We ran MS2 on Ca2BrCl3 (Pm) (remark: doubtful: it includes the strain energy of another functional's geometry) and found that its enthalpy of mixing ΔH_mix from the Pnnm end members CaBr2 and CaCl2 is 2.788 meV per atom.